First-principles data

the gas-phase dissociation W(NtBu) → W + NtBu was studied in B2GP-PLYP-D3(BJ)//ωB97X-D3(BJ) (remark: not checked against measurements; spin-contaminated; a ground state's spin is unsure), where its BDE at 0 K equals 5.82 eV.